{"formula": "filled skutterudite NdRu4Sb12", "case": "ruthenium-site palladium (Pd_Ru), with 12.5% palladium", "xc": "DFT (PBEsol)", "density of states N(E) averaged over approximately E_F ± 0.4 eV [states/eV per atom]": 0.482, "spin polarisation near the Fermi level [%]": 65.88, "net spin magnetic moment per cell [μ_B]": 6.158, "largest atomic spin magnetic moment [μ_B]": 3.164}